Simulation summary

r²SCAN run on ScNi (space group Pm-3m) finished: energy of the cheapest swap of two unlike atoms = 2.41 eV
r²SCAN run on Sc3Pt5 (space group P-62m), (20-21) surface finished: surface energy = 1.57 J/m²